monoclinic TiRu3B2 (space group #6) / r²SCAN / density: 9.05 g/cc / decomposition energy ΔEd (compound minus competing phases): -8 meV/atom / cohesive energy of the solid: 6.56 eV atom⁻¹ / density of states at the Fermi level: 0.23 per eV per atom
orthorhombic YCoHfN3 (space group #59) / r²SCAN / density: 8.93 g/cc / decomposition energy ΔEd (compound minus competing phases): 38 meV/atom / cohesive energy of the solid: 6.29 eV atom⁻¹ / density of states at the Fermi level: 0.19 per eV per atom
monoclinic Ga5As4P (space group #4) / r2SCAN+rVV10 / density: 5.13 g/cc / decomposition energy ΔEd (compound minus competing phases): 13 meV/atom / cohesive energy of the solid: 3.54 eV atom⁻¹
ScPS4 (space group P-1) / r2SCAN+rVV10 / density: 2.45 g/cc / cohesive energy of the solid: 4.42 eV atom⁻¹